Computed values

[DFT (r2SCAN)] amorphous indium gallium zinc oxide with an atomic ratio of In:Ga:Zn = 2:1:1, Zn atom (bonded to 4 O; 3.72 Å from the defect) at interstitial H (charge -1; as a hydroxyl; nearest metals Ga at 2.4 Å, Ga at 2.7 Å, In at 2.7 Å, Ga at 2.8 Å and Ga at 3.1 Å) (remark: not checked against measurements; a learned potential made the glass; the structure isn't a minimum in HSE06; it may ionize in a larger cell; metals trap two of the electrons, and in HSE06 such forms are almost never as stable as charge +1; without the cell's charged background, about 0.2 eV higher per unit of positive charge; with the core hole its sign may differ): initial-state Zn 1s binding-energy shift (relative to its element's mean in the defect-free film) = 0.16 eV, initial-state Zn 1s binding-energy shift (relative to the same atom without the defect) = 0.01 eV
[PBEsol ΔSCF on r²SCAN geometries] silicon, defect pair of a substitutional Al dopant and interstitial C, charge -1, atom: Al with 5 Si at 2.43 to 3.09 Å, part of the defect (remark: such values missed their lab check, which had only other elements; one k-point can split like atoms by about 0.3 eV): core-level Al 2p binding-energy shift (relative to Al on Si's site at charge -1) = 0.73 eV
[DFT (PBEsol)] AlN(0001) slab with its topmost Al atoms present as 75% Al–NH2 and 25% Al–NH3, band of the scissor of NH2 bonded to Al (the lower in wavenumber of 2 such; 6 modes per cell), lateral cell size 1.0 nm² (remark: not checked against measurements; the slab has an unscreened polarization field; rough, from few k-points): infrared intensity (per cell, summed over both in-plane directions) = 82 km/mol
[DD-r²SCAN] 4H-silicon carbide (P63mc, no. 186), substitutional Mg on the Si site, Si_k site, net magnetic moment 3 μB when the charge is +1 and 2 μB when it is 0 (remark: from an extrapolated curve; such barriers missed their lab check, and real ones can be far lower): classical capture barrier from the configuration-coordinate curves (hole capture at charge 0) = 0.02 eV
[DFT (r2SCAN)] amorphous In-Ga mixed oxide with a molar In-to-Ga ratio of 2:1, O atom (bonded to 2 In and 1 Ga; 2.48 Å from the defect) at interstitial H (charge +1; as a hydroxyl; nearest metals Ga at 2.5 Å, Ga at 2.6 Å, In at 2.7 Å, In at 2.8 Å and In at 2.9 Å) (remark: such values missed their lab check; a learned potential made the glass): quadrupole coupling C_Q of ¹⁷O = 5.26 MHz, field-gradient asymmetry η = 0.62
[binary-encounter-Bethe (BEB) theory on Hartree-Fock orbitals with an ωB97M-V threshold] gaseous ZnCl(OPh), name: chloro(phenoxo)zinc (remark: not checked against measurements): electron-impact ionization rate coefficient (Maxwellian electrons, kT = 2 eV) = 6.5e-16 m³/s, electron-impact ionization rate coefficient (Maxwellian electrons, kT = 3 eV) = 4.4e-15 m³/s, electron-impact ionization rate coefficient (Maxwellian electrons, kT = 5 eV) = 2.6e-14 m³/s, electron-impact ionization rate coefficient (Maxwellian electrons, kT = 10 eV) = 1.3e-13 m³/s
[rev-vdW-DF2//r²SCAN+rVV10] amorphous HfF4, reaction Hf* + 4 F* + 4 SiBr4(g) → Hf vacancy + HfBr4(g) + 4 SiFBr3(g) at a top Hf atom (originally bonded to 6 F), 1.39 nm² cell (remark: r2SCAN+rVV10 missed its lab check on which materials etch; one site of one small amorphous model): overall reaction energy per atom removed = 1.18 eV
[BEEF-vdW on rev-vdW-DF2 geometries] (0001) face of bare ruthenium, ordered monolayer of the phosphonic acid C10H6F17O3P (R-PO(OH)2 → RPO3* + H2, R = 1H,1H,2H,2H-perfluorodecyl), 2.27 × 10¹⁴ molecules/cm², 1 per cell (remark: not checked against measurements): reaction energy per molecule (from the uncoated surface and the gas, negative if favourable) = -2.03 eV, work function of the uncoated surface = 5.23 eV
[transition-state theory on rev-vdW-DF2//r²SCAN+rVV10] amorphous Al2O3 with 7.2 OH per nm², bis(ethylbenzene)molybdenum adsorbed on a full inhibitor layer of ethanol (bound by EtOH + OH* → C2H5O* + H2O; 5.4 per nm²), less one molecule per cell,, 1.11 nm² cell, gas at 10 Pa (remark: not checked against measurements; crowded by its periodic images; one patch of a glass that a learned potential made; the slab has a lower form; with estimated vibrations): log10 of the equilibrium fractional coverage by the intact molecule, ignoring reactions (250 °C) = -7.3
[rev-vdW-DF2] C-adsorbed PtSi(011) (Si termination, axis order b < a < c), simulation cell of 1.58 nm² in the surface plane (remark: not checked against measurements; the surface itself rearranges; lies above a mixture of thinner and denser layers in rev-vdW-DF2): mean formation energy per adsorbate (5.7 per nm², against CH4(g) and H2(g)) = 3.20 eV, mean formation energy per adsorbate (6.3 per nm², against CH4(g) and H2(g)) = 3.23 eV, mean formation energy per adsorbate (7.6 per nm², against CH4(g) and H2(g)) = 3.28 eV
[DD-PBE0 on HSE06 geometries] rutile (titanium dioxide), defect pair of interstitial H and interstitial H, charge 0, spin 1, about C1 symmetry, nucleus: O with 3 Ti at 1.87 to 2.03 Å, 5.85 Å from the atom with the most spin: isotropic ¹⁷O hyperfine coupling a = 2.67 MHz, axial ¹⁷O hyperfine coupling b (A∥ = a + 2b) = -1.27 MHz, net spin on the atom (in its Voronoi cell) = 0.013 electrons
[transition-state theory with Eckart tunneling on PW6B95-D3(BJ)//ωB97X-D3(BJ)] the gas-phase reaction Si(CH3)3(NHSi(CH3)3) + SiH3OH → Si(CH3)3(OSiH3) + Si(CH3)3(NH2), second reactant: a molecular model of a lone silanol, in its smallest model; surface modeled: silica (remark: not checked against measurements): log10 of the rate constant in cm³ molecule⁻¹ s⁻¹ (100 °C, high-pressure limit) = -26.3, log10 of the rate constant in cm³ molecule⁻¹ s⁻¹ (200 °C, high-pressure limit) = -24.1, log10 of the rate constant in cm³ molecule⁻¹ s⁻¹ (300 °C, high-pressure limit) = -22.6, log10 of the rate constant in cm³ molecule⁻¹ s⁻¹ (400 °C, high-pressure limit) = -21.6
[PBE0-D3(BJ) on r²SCAN+rVV10 geometries] amorphous Si28B24N54C8H10 cell representing SiBCN with 8 at.% H, reaction B-N + H2O → B-OH + H-N of one molecule with one B-N bond, for one representative 1.43 Å B–N bond, attacked B coordinated by 3 N, leaving N by 3 B, at 111° and 123° to the breaking bond (remark: the glass is a bond-switching model; this glass's gap and easiest reactions may be those of defects; the attacked bond doesn't fully break): theoretical gap of the cell at Γ (at the transition state) = 4.09 eV, theoretical gap of the cell at Γ (in the product) = 4.12 eV
[r²SCAN-D4//PBE0-D3(BJ)] gas-phase reaction ZnH(iPr) → ZnH2 + propene (remark: not checked against measurements): activation enthalpy at 298 K (one step) = 165.0 kJ/mol
[scalar-relativistic Hartree-Fock] free pair of neutral bromine and cadmium atoms, lowest-energy electronic solution found, vs. two non-interacting atoms (remark: not checked against measurements): interaction energy (0.3 Å apart) = 10128.0 eV, interaction energy (0.35 Å apart) = 6852.5 eV, interaction energy (0.4 Å apart) = 4865.4 eV, interaction energy (0.45 Å apart) = 3428.7 eV, interaction energy (0.5 Å apart) = 2459.9 eV, interaction energy (0.6 Å apart) = 1379.0 eV
[LAK + Landauer transport] NiAl (CsCl prototype) with Al replaced by Ni at the asymmetric Σ27 (1 -4 1)//(-11 -4 5) 35.4° grain boundary, most stable configuration found, antisite areal density 7.66 nm⁻² (remark: the same calculation in r2SCAN missed its lab check on pure metals' clean boundaries; may depend on the cell's size): specific resistance = 1.00 fΩ m², mean electron reflection probability (incident from the (1 -4 1) grain) = 49.8 %, mean electron reflection probability (incident from the (-11 -4 5) grain) = 51.1 %, Landauer conductance per area = 0.5032 ×10¹⁵ S/m²
[r²SCAN+rVV10] porous carbon-doped oxide (SiCOH) with a methyl-to-silicon ratio of 2:3 (Si27C18O45H54 supercell), reaction Si-CH3 + H2O → Si-OH + CH4 of one molecule with one Si-CH3 bond, via the lowest-energy TS located among the bonds studied (remark: barely checked against measurements; the glass is a bond-switching model; probably about 0.2 eV too low, to judge by coupled cluster on molecules): activation barrier (from the molecule's lowest state beside the bond) = 1.94 eV
[DFT (r2SCAN)] B segregant at the Ti-terminated Mo(110)/TiN(111) coincidence interface, areal solute density 1/0.98 nm⁻², commensurate 14:13 surface cells, θ = 0.8°, ε(TiN) = 0.2%, -2.7% (remark: not checked against measurements; an idealized interface, with no sites tried inside the TiN): free-surface segregation energy from an interstitial site in bulk Mo (negative if bound) (solute on the Mo fracture surface) = -1.77 eV
[PBEsol on rescaled r²SCAN geometries] RuAl (Pm-3m), free-standing 0.75 nm thick (100) film, 5 atomic layers, both faces Al-terminated, with 5.6 N atoms/nm² adsorbed in an ordered layer on the top face, 300 K, current along [011] (remark: not checked against measurements): ballistic conductance per width = 7.10 G₀/nm, ballistic conductance per cross-sectional area = 0.740 ×10¹⁵ S/m², ratio to the bulk's ballistic conductance per area = 0.540, ratio to the bulk's conductivity (at the same constant relaxation time) = 0.537, ratio to the clean film's ballistic conductance (along the same crystal direction) = 1.53
[BEEF-vdW on rev-vdW-DF2 geometries] bare W(110), ordered monolayer of the carboxylic acid C9H18O2 (R-COOH → RCOO* + ½ H2, R = octyl) (remark: not checked against measurements; a small difference, which magnifies errors; at one density or more, a carboxylate has bent over, and binds through its carbon too): reaction energy per added molecule (on going from 3.54 to 4.04 per nm², negative if favourable) = -2.1 eV, reaction energy per added molecule (on going from 4.04 to 4.72 per nm², negative if favourable) = -3.8 eV
[DFT (r2SCAN)] Si0.5Ge0.5(100)-(2×1), with one H on each dimer atom, then modified (added HF: 3.3 per nm²), recoil ejection of SiF3 from the surface, kick along the outward normal to the group SiF3 as a whole, which has 1 Si-Ge bond to the surface and whose Si lies 1.40 Å below the highest atom, 1.22 nm² cell at 0 K (remark: not checked against measurements): frozen-atom removal energy (to take neutral SiF3 far away with every atom frozen) = 3.01 eV
[DFT (r2SCAN)] monoclinic hafnium oxide, interstitial Ta, net magnetization 0 μB (q = +3), 1 μB (q = +2) (remark: the spin is unsure; a lower electronic state was found; the host also self-traps holes; such barriers missed their lab check, and real ones can be far lower): classical capture barrier from the configuration-coordinate curves (hole capture at charge +2) = 1.03 eV, Marcus capture barrier (hole capture at charge +2) = 0.80 eV
[transition-state theory on r²SCAN+rVV10] hydroxylated ZrO2(-111) in the monoclinic phase, with 4.5 bridging OH/nm², reaction [C6H6N]* + MoCl5 → Cl* + [C6H6N]MoCl4* at a full inhibitor layer of aniline (bound by aniline + OH* → C6H6N* + H2O; 2.3 per nm²), lateral cell area 1.33 nm², under 10 Pa of gas (remark: not checked against measurements; from a constrained structure, not a true saddle; with estimated vibrations): log10 of the prefactor of the reaction from the adsorbed state in s⁻¹ (400 °C) = 13.2, log10 of the rate constant of the reaction from the adsorbed state in s⁻¹ (400 °C) = 8.2
[a collision-limit estimate on r²SCAN-D4//PBE0-D3(BJ)] gas-phase reaction Mo(CO)5(SMe2) → Mo(CO)4(SMe2) + CO (remark: not checked against measurements): log10 of an upper bound on the high-pressure rate constant in s⁻¹ (200 °C) = 0.3, log10 of an upper bound on the high-pressure rate constant in s⁻¹ (300 °C) = 3.4, log10 of an upper bound on the high-pressure rate constant in s⁻¹ (400 °C) = 5.5